Computed values

[PBEsol on r²SCAN+rVV10 geometries] a free-standing (101) film of 8 cation layers cut from polar orthorhombic (Pca21) Hf0.5Zr0.5O2, polar axis c, Hf and Zr in alternate planes, 1×2 cell, with 1 × (O²⁻ added on the positive face and O²⁻ taken off on the negative face) per 74 Å² cell (remark: not checked against measurements): surface formation energy (mean of both faces) = 1.70 J m-2, energy above the bulk monoclinic (P21/c) polymorph = 543.1 meV per cation, bulk energy of the parent phase with respect to monoclinic P21/c bulk = 55.2 meV per cation, E_vac(P+ face) − E_vac(P− face) = 0.62 eV